- Si(001)-(2×1):Cl with rebonded SB steps, reaction H(g) + Cl* → HCl(g) (abstraction by a radical) at a surface Si atom that is rebonded to a step, 4.73 nm² slab cell: rev-vdW-DF2//r2SCAN+rVV10 (remark: not checked against measurements) adsorption energy before reaction (negative if bound) -0.06 eV, energy of the separated products relative to the separated reactants -0.49 eV, ΔE_rxn from the separated reactants to the adsorbed products, prior to desorption -0.63 eV, desorption energy of the gaseous product 0.14 eV
- isolated neutral V–Fe diatomic system, lowest electronic state found, positive when Fe carries the partial positive charge: scalar-relativistic r2SCAN dipole moment at a separation of 0.2 Å 1.41 D, dipole moment at a separation of 0.25 Å 0.95 D, dipole moment at a separation of 0.3 Å 0.43 D, dipole moment at a separation of 0.35 Å 0.18 D, dipole moment at a separation of 0.4 Å -0.29 D, dipole moment at a separation of 0.45 Å -1.95 D
- W native oxide, modeled as a-WO3 with 4.1 OH/nm², reaction Ru(dmbd)(CO)3 → Ru(dmbd)(CO)2* + CO (Ru(dmbd)(CO)3 = tricarbonyl(2,3-dimethylbutadiene)ruthenium), 1.46 nm² supercell, gas pressure 10 Pa: transition-state theory on HSE06-D3(BJ)//r2SCAN+rVV10 (remark: r2SCAN+rVV10 missed its lab check on sticking probabilities; a lower path may exist; one patch of a glass that a learned potential made) log₁₀ of the net reaction rate per surface site (s⁻¹) at 150 °C, side reactions ignored -11.4, log₁₀ of the net reaction rate per surface site (s⁻¹) at 250 °C, side reactions ignored -9.4, log₁₀ of the net reaction rate per surface site (s⁻¹) at 350 °C, side reactions ignored -8.1, log₁₀ of the net reaction rate per surface site (s⁻¹) at 450 °C, side reactions ignored -7.0
- vacancy-compensated Sc-doped ZrO2 (monoclinic, P21/c) with 6.25% Sc on cation sites and 1.56% vacancies on O sites, coherent with the (001) plane of the polar phase at 0% biaxial strain, in its own most stable orientation, one SQS supercell (Zr30Sc2O63): DFT (r2SCAN) (remark: not checked against measurements) average clamped static dielectric constant 19.8, ε⊥ at constant strain (long axis ∥ film normal, twofold axis in the film plane) 16.8, average ion-clamped dielectric constant ε∞ 4.82, smallest principal component of the clamped static dielectric tensor 16.6, intermediate principal value of the clamped static dielectric tensor 21.4, ε_max^S (static, largest principal value) 21.5
- gas-phase dissociative ionization e⁻ + SnMe3(SiCl3) → SnMe3 + SiCl3⁺ + 2 e⁻: r2SCAN-D4//ωB97X-D3(BJ) (remark: not checked against measurements) reaction threshold energy from thermochemistry at 0 K 10.74 eV
- bare GaAs(111)B surface in its (2×2) phase, reaction H2(g) → H* + H* (dissociative adsorption) at two atoms of one trimer (bare As and bare As), 1.66 nm² slab cell: r2SCAN+rVV10 zero-point correction to Ea from the adsorbed state 0.02 eV, difference in zero-point energy between the transition state and the separated reactants 0.07 eV, ZPE contribution to the adsorption energy of the precursor state before reaction 0.05 eV, change in zero-point energy from the separated reactants to the product 0.13 eV
- gaseous Ni(CO)2(py), name: dicarbonyl(pyridine)nickel: ωB97M-V//ωB97X-D3(BJ) ΔE for cation relaxation from the neutral equilibrium structure -0.64 eV, negative-ion energy change on relaxing from the neutral's geometry -0.20 eV
- glassy InGaZnO4, O atom (bonded to 2 In and 1 Ga; 3.89 Å from the defect) at an O vacancy (charge +2; the missing O was bonded to 1 Ga and 2 Zn; nearest metals Zn at 2.2 Å, Ga at 2.5 Å, Zn at 2.8 Å, Ga at 3.1 Å and Ga at 3.5 Å): HSE06 on r2SCAN geometries (remark: such values missed their lab check; a learned potential made the glass) ¹⁷O quadrupole coupling C_Q (eQV_zz/h) -4.93 MHz
- HCHO* → CH2* + O* on the Si-terminated Mo5Si3(110) surface: rev-vdW-DF2 stretched C-O bond length in the TS geometry (bond breaking) 2.15 Å, transition-state imaginary-mode wavenumber with immobile slab atoms, sign dropped 373 cm-1, transition-state net Bader charge of the adsorbate -1.49 e, ZPE correction to Ea,fwd -0.11 eV
- free-standing 2H-WS2 monolayer with As at the S site: rev-vdW-DF2 (remark: such values missed their lab check) (0/−) charge transition level above the VBM 0.53 eV, (0/−) charge transition level below the CBM 1.33 eV, vacuum-referenced (0/-1) charge transition level -5.40 eV
- crystalline ZnCl2 (Pna21), etch reaction ZnCl2(s) + 2 CH4(g) → Zn(CH3)2(g) + 2 HCl(g): HSE06-D3(BJ)//r2SCAN+rVV10 (remark: only r2SCAN+rVV10 has a lab check's verdict) total reaction energy per atom removed 4.69 eV
- model native CuO_x surface (Cu2O(100), 5.6 bridge-bonded OH per nm²) relative to a model SiOCH surface (methylated amorphous SiO2, 2.8 Si-CH3 and 1.4 OH per nm²), initial uptake of bis(ethylcyclopentadienyl)ruthenium after the inhibitor (dimethylamino)trimethylsilane (100 Pa; a layer with a one-molecule gap in each cell wherever it stays, which leaves SiOCH with none), gas-phase precursor at a pressure of 10 Pa: transition-state theory on r2SCAN+rVV10 (no better than guessing on published processes) (remark: this method missed its lab check on sticking probabilities; first steps on ideal surfaces, not a film's selectivity; one patch of a glass that a learned potential made; the slab may have a lower form; this approach missed its lab check on selectivity; uptake on SiOCH may be too high; uptake on oxidised Cu is rough) lg of the uptake rate on surface-oxidised Cu relative to that on SiOCH, at 250 °C 5.2, lg of the uptake rate on surface-oxidised Cu relative to that on SiOCH, at 350 °C 3.5
- alpha-quartz germania (P3121), Ru substituting for Ge (Ru(Ge)): hybrid DFT (HSE06) (remark: a charge may not be stable; the carriers may be the host's own) highest stable defect charge state 3 e
- unsupported 8-cation-layer ZrO2 (101) slab cleaved from the centrosymmetric orthorhombic Pbcn phase, indexed with a = 5.0 Å, b = 5.6 Å, c = 5.2 Å, coverage of 3 H2O per 41 Å² on each surface: r2SCAN+rVV10 (remark: not checked against measurements; the Pbcn crystal isn't quite a minimum) mean cation–O bond length for 3-coordinate O at the surface 2.11 Å, average Bader charge of 3-fold coordinated surface O -1.31 e, mean d(M–OH) for surface OH bonded to 1 cation 2.09 Å, ⟨q_Bader⟩ of μ_1-OH at the surface -0.70 e, mean bond distance from surface OH to its 2 neighbouring cations 2.21 Å, average net charge from Bader analysis of surface OH attached to 2 metal centers -0.71 e
- La3Pt2 (R-3), structure optimized with r2SCAN: r2SCAN + Boltzmann transport with a constant mean free path (remark: not checked against measurements) transverse Lorentz-force magnetoresistance Δρ/ρ (mean over three axes, B × MFP = 100 T nm) 6.7 %, transverse Lorentz-force magnetoresistance Δρ/ρ (mean over three axes, B × MFP = 1000 T nm) 130 %, three-axis-averaged longitudinal orbital magnetoresistance at Bλ = 100 T·nm 4.0 %, three-axis-averaged longitudinal orbital magnetoresistance at Bλ = 1000 T·nm 62 %
- S substituting for Cu at the (101)[010] symmetric tilt grain boundary in θ-CuAl2, 4.34 solute atoms/nm²: DFT (r2SCAN) (remark: a lower structure of the clean boundary exists; the solute changed the boundary's structure) minimum S-Al internuclear distance 2.28 Å, Bader charge of the S solute -1.74 e, expansion normal to the boundary relative to the clean boundary 0.74 Å
- pristine (001) facet of monoclinic-phase HfO2, ordered monolayer of the thiol C10H5F17S (R-SH → RS* + H*, R = 1H,1H,2H,2H-perfluorodecyl, H* on a surface anion), 2-molecule cell, 2.53 molecules/nm²: rev-vdW-DF2 gauche defect count of the molecular tails 0 per cell, average number of bonds to the surface 2 per molecule, average length of the bonds between the molecule's sulfur and surface hafnium 2.73 Å
- decomposition of surface-bound CH2CO to surface-bound CH2C and oxygen adatom on Mo(111): harmonic transition-state theory on r2SCAN+rVV10//rev-vdW-DF2 (remark: the same calculation in rev-vdW-DF2 missed its lab check on barriers) log10 kf(200 °C) in s⁻¹ 9.5, log10 kf(300 °C) in s⁻¹ 10.2, log10 kf(400 °C) in s⁻¹ 10.6, log10 kb (s⁻¹ per site, unit coverages) at 300 °C -0.4, log10 of the reaction probability per gas-surface collision at 300 °C 0.0
- Mo atom dissolved interstitially in amorphous GeSe2, charge state +1, averaged over the lowest-energy site in each cell: DFT (r2SCAN) (remark: a learned potential made the glass; the guest binds to a flaw of the glass in some cells) net atomic charge of Mo from Bader analysis 1.23 e, total spin moment M_tot 1.7 μ_B
- gas-phase dissociation Nb(NtBu)Br2 → NbBr2 + NtBu: PBE0-D3(BJ)//ωB97X-D3(BJ) (remark: not checked against measurements) bond dissociation energy at 0 K 5.25 eV
- gas-phase dissociative ionization e⁻ + n-C5H12 → nBu + CH3⁺ + 2 e⁻, parent molecule: pentane: B2GP-PLYP-D3(BJ)//ωB97X-D3(BJ) (remark: this method's mean absolute error is over its lab check's limit) reaction threshold energy from thermochemistry at 0 K 13.44 eV
- isolated neutral As–Xe diatomic system, spin-polarized (unrestricted), lowest state found: scalar-relativistic Hartree-Fock (remark: unlike r2SCAN's) Nα − Nβ at R = 0.35 Å 3, Nα − Nβ at R = 0.5 Å 5
- hydroxylated bixbyite Y2O3(111), with 3.1 bridging OH per nm², after adsorbing 2.1 HF per nm², 1.94 nm² cell: rev-vdW-DF2//r2SCAN+rVV10 ΔE_vac vs. the unmodified surface (referenced to the potential deep in the slab) -0.58 eV
- C2H2 adsorbed on the Si-terminated HfSi(210) surface (b < c < a): detailed balance with unit sticking on RPBE//rev-vdW-DF2 (remark: the same calculation in rev-vdW-DF2 missed its lab check on binding energies) desorption rate constant at 200 °C, log10(k/s⁻¹) 0.5, desorption rate constant at 300 °C, log10(k/s⁻¹) 3.4, desorption rate constant at 400 °C, log10(k/s⁻¹) 5.4
- amorphous In-Zn oxide (In:Zn = 1:3), Zn atom (bonded to 4 O; 4.00 Å from the defect) at interstitial H (charge -1; as H on metal; nearest metals Zn at 1.7 Å, Zn at 1.7 Å, In at 2.6 Å, Zn at 2.8 Å and Zn at 3.0 Å): LAK on r2SCAN geometries (remark: such values missed their lab check; a learned potential made the glass; usually not the lowest form at this charge; includes a lasting rearrangement of the glass) zinc-67 quadrupolar coupling C_Q 12.2 MHz
- asymmetric 52.2° grain boundary (3 -4 0)/(2 -11 10) (Σ75) in fcc Au: PBEsol + Landauer transport (remark: the same calculation in r2SCAN missed its lab check; may depend on the cell's size; may not be converged) RA 0.265 fΩ m², 1 − T̄ (T̄ = mean electron transmission probability) 19.2 %, Landauer–Büttiker conductance per unit area 0.7244 ×10¹⁵ S/m²
- gaseous MoF5I: ωB97X-D3(BJ) permanent dipole moment 2.14 D
- gas-phase dissociative ionization e⁻ + EtCHO → CH2CH2CHO + H⁺ + 2 e⁻, parent molecule: propanal: PBE0-D3(BJ)//ωB97X-D3(BJ) reaction threshold energy from thermochemistry at 0 K 17.79 eV
- gas-phase reaction NiMe2(tmeda) → NiMe(tmeda) + Me, tmeda: tetramethylethylenediamine: PBE0-D3(BJ) reactant Ni-C distance to the leaving group 1.904 Å, Wiberg-Mayer bond order to the leaving group (total) 0.71, reciprocal of the compliance constant of the bond that breaks 207 N/m, Bader fragment charge of the leaving ligand before dissociation -0.38 e, vertical bond dissociation energy, electronic energy only 266 kJ mol⁻¹
- quartz (silicon dioxide) (P3221), F–P complex (F(O)–P(Si)), charge -2, atom: Si with 3 O at 1.67 to 1.72 Å, 1 F at 1.71 Å and 1 P at 2.44 Å, 1.2 Å from the defect: DFT (r2SCAN) ground-state Bader charge of Si 2.90 e, defect-induced change in the Bader charge on silicon -0.33 e
- MgAl2Si2 (P-3m1), structure optimized with r2SCAN: HSE06 + Boltzmann transport with a constant mean free path (remark: the same calculation in r2SCAN missed its lab check) low-field Hall coefficient R0 for H ∥ a at T = 295 K -9.26 ×10⁻¹⁰ m³/C, normal Hall coefficient at 295 K in a weak magnetic field parallel to c (negative for n-type conduction) -51.0 ×10⁻¹⁰ m³/C, directionally averaged low-field Hall coefficient R0 at T = 295 K -23.2 ×10⁻¹⁰ m³/C
- aqueous cleavage of the Si-F bond of Si(OSiH3)3-F (a cluster model of fluorinated SiO2) by water (helped by F⁻), associative attack at 1 molar etchant, with 3 more water molecules included explicitly: ωB97M-V/C-PCM//B3LYP-D4 (remark: this method missed its lab check) free energy of activation ΔG_act (25 °C, max. rise from reactants or any prior minimum, even off-path) 54.4 kJ mol⁻¹, log10 of the Eyring rate constant per bond (s⁻¹) at 25 °C and 1 M etchant 3.3